First-principles data

An O atom (bonded to 2 Ga and 1 Zn; to 2 Ga without the defect; 3.22 Å from the defect) at an O vacancy holding two H (charge +2; as one H on metal and a hydroxyl; the missing O was bonded to 2 Ga and 1 Zn; nearest metals Ga at 1.5 Å, Zn at 2.4 Å, Ga at 2.5 Å, Zn at 3.1 Å and Zn at 3.3 Å) in a-GaZnO (Ga:Zn = 1:1) was studied in r2SCAN (remark: not checked against measurements; a learned potential made the glass; without the cell's charged background, about 0.2 eV higher per unit of positive charge; with the core hole its sign may differ), where its O 1s binding energy shift in the initial-state approximation, relative to the O mean in the pristine film equals 0.45 eV and its initial-state O 1s core-level shift (CLS) from the same atom's binding energy in the pristine structure equals 1.29 eV.

Within PBEsol on HSE06 geometries, the lithium–aluminum complex (LiGa–AlGa) in monoclinic gallium(III) oxide (charge +1, spin 3/2, on the Ga site with 4 O at a mean 1.84 Å and the Ga site with 6 O at a mean 2.00 Å, about C1 symmetry, nucleus: Ga with 4 O at 1.82 to 1.89 Å, 3.64 Å from the atom with the most spin) (remark: the ground state is unsure; the isotropic part lacks core polarization) is found to have a Fermi contact term for ⁶⁹Ga of -24.3 MHz and a b(⁶⁹Ga) (axial hf term, A∥ = a + 2b) of 0.46 MHz.

fluorine adatom on Si-terminated Mo3Si(110) bearing 14.8 preadsorbed Si atoms per square nanometre (1.35 nm² surface supercell) was studied in rev-vdW-DF2 (remark: the surface itself rearranges; the layer rearranges into a higher form than its reference, and a lower one may exist; an adsorbed state may be short-lived; the layer has a lower arrangement that the search missed), where its net adsorbate charge (Bader partitioning of the electron density) equals -0.87 e, its change in work function due to adsorption equals 0.18 eV and its highest harmonic wavenumber of the adsorbate equals 622 1/cm.

Within r2SCAN on HSE06 geometries, a silver atom occupying a silicon lattice site (AgSi) in β-silicon nitride (charge -1, spin 1, about Cs symmetry, nucleus: N with 2 Si at 1.69 Å and 1 Ag at 2.03 Å, 2.03 Å from the atom with the most spin) (remark: in a test radical the isotropic part was over 25% off the all-electron value) is found to have an isotropic ¹⁴N hfcc of 25.5 MHz and a nitrogen-14 anisotropic hyperfine parameter (A∥ − a)/2 of 6.86 MHz.

An O atom (bonded to 4 In; 2.75 Å from the defect) at interstitial H (charge -1; as a hydroxyl; nearest metals Zn at 2.2 Å, In at 2.3 Å, In at 2.6 Å, In at 2.8 Å and In at 3.4 Å) in a-InZnO (In:Zn = 5:1) was studied in LAK on r2SCAN geometries (remark: such values missed their lab check; a learned potential made the glass; it may ionize in a larger cell; metals trap two of the electrons, and in HSE06 such forms are almost never as stable as charge +1), where its ¹⁷O quadrupole coupling constant (C_Q) equals -2.00 MHz.

An In atom (bonded to 5 O; to 6 O without the defect; 2.31 Å from the defect) at an O vacancy (charge 0; the missing O was bonded to 3 In and 2 Zn; nearest metals In at 1.5 Å, In at 2.3 Å, In at 2.4 Å, Zn at 2.4 Å and Zn at 2.5 Å) in non-crystalline In–Ga–Zn oxide with [In]:[Ga]:[Zn] = 4:1:1 was studied in r2SCAN (remark: not checked against measurements; a learned potential made the glass; with the core hole its sign may differ), where its In 1s binding energy shift in the initial-state approximation, relative to the In mean in the pristine film equals 0.37 eV and its initial-state In 1s core-level shift (CLS) from the same atom's binding energy in the pristine structure equals 0.45 eV.

The reaction O-SiH(NMe2)2* + Me2NNH2 → O-SiH(NMe2)(NHNMe2)* + HNMe2 (co-reactant's ligand exchange; following O-H* + SiH(NMe2)3 → O-SiH(NMe2)2* + HNMe2; the grafted Si is bonded to one O of the surface) on (101)-oriented alpha-cristobalite SiO2 with a silanol number of 4.9 OH/nm2 (all single silanols) (1.63 nm² surface cell) was studied in r2SCAN+rVV10, where its reaction-induced change in the cell's outward surface dipole, with any gaseous byproduct removed, relative to the surface before the step equals -0.05 e Å.

Within ωB97M-V/C-PCM//B3LYP-D4, the aqueous Si(OH)3-H + H2O reaction (Si–H cleavage assisted by NH3) (associative pathway, 3 additional explicit waters, etchant concentration 1 mol/L) (remark: this method missed its lab check) is found to have a maximum Gibbs energy rise from the reactants or any minimum to a later transition state at 25 °C of 81.7 kJ mol⁻¹ and a base-10 logarithm of the per-bond Eyring rate in s⁻¹ at 25 °C and an etchant concentration of 1 mol L⁻¹ of -1.5.